InGaZnO4 in a low-density amorphous state at 4.75 g/cm³, O atom (neighbours Ga at 1.83 Å (which has 4 O), Zn at 2.03 Å (4 O), In at 2.17 Å (5 O)), quenched sample no. 7, free of defects
functional: HSE06 ΔSCF on r²SCAN geometries
remark: not checked against measurements; a learned potential made the glass
core-level O 1s binding-energy shift (relative to its element's mean in the defect-free film): 0.06 eV

a-SiO2 with an OH site density of 4.1 sites/nm², dichlorobis(cyclopentadienyl)hafnium adsorbed on a full inhibitor layer of acetic acid (bound by AcOH + OH* → C2H3O2* + H2O; 3.4 per nm²), less one molecule per cell,, 1.45 nm² supercell
functional: r²SCAN+rVV10
remark: not checked against measurements; one patch of a glass that a learned potential made; the slab has a lower form
molecular adsorption energy (negative if bound): -0.95 eV